{"formula": "La₂PtSi₂", "sg": "C2/m", "xc": "r2SCAN", "interband ε2 (0.5 eV)": 47, "interband ε2 (0.75 eV)": 32, "interband ε2 (1 eV)": 21, "interband ε2 (1.25 eV)": 17, "interband ε2 (1.5 eV)": 18, "interband ε2 (2 eV)": 17}
{"formula": "Zr₄Ru₇P₆", "sg": "Im3̄m", "xc": "HSE06", "theoretical band gap [eV]": 0.00}
{"formula": "Ba2Zn2SnAs4", "sg": "C2/m", "xc": "r²SCAN+rVV10", "volume [Å³/atom]": 25.4}
{"formula": "Pd₅SnBi", "sg": "P4/mmm", "xc": "r2SCAN", "reflectance (450 nm) [%]": 56, "reflectance (550 nm) [%]": 63, "reflectance (633 nm) [%]": 68, "reflectance (650 nm) [%]": 69}
{"formula": "GaSnF₅", "sg": "C2/c", "xc": "r2SCAN", "energy above hull [meV/atom]": 20, "cohesive energy [eV/atom]": 4.17, "density [g/cm³]": 4.81, "formation energy with spin-orbit coupling [eV/atom]": -2.664}
{"formula": "Sr₅Au₂In", "sg": "I4/mcm", "xc": "r2SCAN", "permittivity at 633 nm (ε1)": -6.8, "permittivity at 633 nm (ε2)": 12}
{"formula": "BaNb₃O₇N", "sg": "Cm", "xc": "r2SCAN", "electrons per atom (filled shells, N 2p)": 4.2, "band centre from the valence band top (filled shells, N 2p) [eV]": -1.49}
{"formula": "OsC4O4Cl2", "sg": "C2/c", "xc": "r²SCAN+rVV10", "mean Bader charge (Os) [e]": 1.34, "mean Bader charge (C) [e]": 1.10, "mean Bader charge (O) [e]": -1.14, "mean Bader charge (Cl) [e]": -0.58}
{"formula": "ZnIn₁₄Ga", "sg": "Cmmm", "xc": "r2SCAN", "nearest neighbours (Zn–In) [Å]": 3.06, "nearest neighbours (In–In) [Å]": 3.16, "nearest neighbours (In–Ga) [Å]": 3.17}
{"formula": "YZrNi₄", "sg": "F4̄3m", "xc": "r2SCAN", "colour CIELAB (L*)": 84, "colour CIELAB (a*)": 2, "colour CIELAB (b*)": 8, "colour CIELAB (C*)": 8}
{"formula": "Rb₂CuCl₇", "sg": "I4/mmm", "xc": "r²SCAN+rVV10 shifted to the HSE06 gap", "refractive index at 589 nm (across c)": 3.20, "refractive index at 589 nm (along c)": 2.52}
{"formula": "Mg₂Al₃Si₂", "sg": "C2/m", "xc": "r2SCAN", "mean Bader basin volume (Mg) [Å³]": 6.5, "mean Bader basin volume (Al) [Å³]": 16.2, "mean Bader basin volume (Si) [Å³]": 30.7}
{"formula": "La₂RuCu₂", "sg": "C2/m", "xc": "r2SCAN", "width of hyperbolic range [eV]": 0.00, "mean interband ε2 from 800 to 2500 nm": 35}
{"formula": "Zn₂GeF₆", "sg": "P3̄1m", "xc": "r²SCAN+SOC", "valence spin splitting [meV]": 0.00, "valence spin splitting coefficient α [eV Å]": 0.00, "conduction spin splitting [meV]": 0.00, "conduction spin splitting coefficient α [eV Å]": 0.00}
{"formula": "NaAg₂CrBr₆", "sg": "R3", "xc": "r²SCAN+U+rVV10", "mean electron mass [m_e]": 3.20}
{"formula": "Rh4Cu3Ge", "sg": "I4/mmm", "xc": "r2SCAN", "elastic constant (C11) [GPa]": 347, "elastic constant (C12) [GPa]": 106, "elastic constant (C13) [GPa]": 192, "elastic constant (C33) [GPa]": 253, "elastic constant (C44) [GPa]": 119, "elastic constant (C66) [GPa]": 31.2}